hybrid DFT (HSE06) gives La-on-Hf substitutional defect near the amorphous HfO2/amorphous InGaZn4O7 heterointerface (5-coordinated site (all O) in amorphous HfO2, 0.8 Å away from interface 1) (remark: one site in one model; a metastable level; this method missed its lab check; includes rebonding) an optical (vertical) transition level ε_opt(0→-1) with respect to the valence band maximum of amorphous InGaZn4O7 of 3.00 eV, an E_rel (q: 0 → -1, after the vertical transition) of 1.85 eV and a mass-weighted displacement ΔQ between charge states 0 and -1 of 14.7 amu^½ Å.